First-principles data

Formula  Space group  Case  Theory  Remark  DOS near EF (about ±0.2 eV) [states/eV per atom]
Nb2Se3  P2_1/m, monoclinic  -1.5% biaxial strain in the (001) plane  GGA-PBEsol  -  0.507
ordered Zr0.5Ti0.5SSe  P-3m1, trigonal  -  GGA-PBEsol  doubtful  0.238
PdNi3Si2  P-3m1, trigonal  -  r2SCAN meta-GGA  -  0.525
PtPd2Ni3Si3  Pm, monoclinic  -  GGA-PBEsol  -  0.239